First-principles data

| Crystal | Symmetry | System | Method | Density of states within about 0.2 eV of the Fermi energy [states/eV per atom] |
|---|---|---|---|---|
| CoNiAl2 (001) surface | P2_1 | 9.1 Å slab | PBEsol | 0.626 |